{"compound": "COOH adsorbed on a (111) iridium surface already carrying 3.1 acetylacetonate groups per square nanometer", "system": "1.61 nm² cell, acac: acetylacetonate", "method": "rev-vdW-DF2", "remark": "an adsorbed state may be short-lived; the layer has a lower arrangement that the search missed; the search may have missed a lower arrangement of the layer", "shortest bond from adsorbate O to surface Ir [Å]": 2.21, "shortest bond from adsorbate C to surface Ir [Å]": 1.97, "longest O-C bond length within the adsorbate [Å]": 1.36, "O-H bond length within the adsorbate [Å]": 0.98}